Formula  Symmetry  Theory  Remark  Magnetic moment per atom [μ_B/atom]
trigonal Ba₄Nb₂O₉  P3̄m1, No. 164  HSE06  -  0.00
LiCaAuGe  F-43m  r2SCAN  -  0.00
ScVO4  P2/c  r2SCAN  -  0.00
tetragonal Li₂PtH₂  I4/mmm, No. 139  r2SCAN  -  0.00
PtTiO4  Imma  HSE06  -  0.00
orthorhombic LiV₂F₅  Imm2, No. 44  r2SCAN+U  -  0.00
chalcopyrite lithium gallium ditelluride  -  r2SCAN+rVV10  -  0.00
monoclinic Sr₃Al₂As₃P  C2, No. 5  r2SCAN+rVV10  -  0.00
cubic ScPd₂Hg  Fm3̄m, No. 225  r2SCAN  -  0.00
trigonal K₂FeBeH₆  P3̄m1, No. 164  r2SCAN  -  0.00
monoclinic V₃TeI₇  Cm, No. 8  r2SCAN+U+rVV10  -  0.55
Si2OF6  C2/m  r2SCAN+D4  -  0.00
orthorhombic Li₄Ba₃As₄  Immm, No. 71  HSEsol  -  0.00
orthorhombic AgMn₂GaS₄  Pmn2₁, No. 31  r2SCAN  -  0.00
cubic NiRuBe₂  Fm3̄m, No. 225  r2SCAN  -  0.00
tetragonal NaNi₂VS₄  P4̄2m, No. 111  r2SCAN  the magnetic order is undecided  0.00
monoclinic diarsenic tritelluride (As₂Te₃)  P2₁/c, No. 14  r2SCAN+rVV10  -  0.00
monoclinic sodium zinc orthosilicate (Na₂ZnSiO₄)  Pc, No. 7  PBE  -  0.00
hexagonal SmAuIn  P6̄2m, No. 189  r2SCAN  4f moments left out  0.00
HfSnO4  P21212  r2SCANh  -  0.00
orthorhombic Ho₄OsCu₃  Cmmm, No. 65  r2SCAN  4f moments left out  0.00
cubic K₂MgBeF₆  Fm3̄m, No. 225  r2SCAN  -  0.00
orthorhombic Cs₂MnFe₂Se₄  Ibam, No. 72  r2SCAN  the magnetic order is undecided  0.33
tetragonal V₆Co₅Ge₅  I4̄, No. 82  r2SCAN  -  0.06